| compound | space group | theory | result |
|---|---|---|---|
| La2Fe5B4 | Fmmm | DFT (r2SCAN) | states at the Fermi level 0.30 per eV per atom |
| Ba3Sn4Bi4 | Immm | r2SCAN+rVV10 | states at Fermi level with spin-orbit coupling 0.39 per eV per atom |
| Y6Sb5S | C2/m | r2SCAN+rVV10 | mean Bader basin volume (Y) 16.6 Å³; mean Bader basin volume (Sb) 41.2 Å³; mean Bader basin volume (S) 31.6 Å³ |
| YRu | P6_3/mmc | DFT (r2SCAN) | absorption of a small sphere in water (400 to 700 nm) 9.8 μm²/μm³; absorption of a small sphere in water (700 to 1350 nm) 4.8 μm²/μm³ |
| Rb3Tm3NpS8 | R-3m | r2SCAN+rVV10 | effective density of valence states at 300 K 5.3e+19 per cm³; distance to the next valence band of its spin 0.06 eV; distance to the valence top of the other spin 0.61 eV |
| Y2ScMgC | P4/mmm | DFT (r2SCAN) | magnetic moment 0.07 μB per atom |
| SrZn4 | Cmcm | DFT (r2SCAN) | states at the Fermi level 0.50 per eV per atom |
| C15H17N3O3 | P-1 | r2SCAN+rVV10 | electron density of states mass 11 m_e; effective density of conduction states at 300 K 8.8e+20 per cm³; distance to the next conduction band 0.32 eV; hole mass 42 m_e; hole density of states mass 15 m_e; effective density of valence states at 300 K 1.4e+21 per cm³ |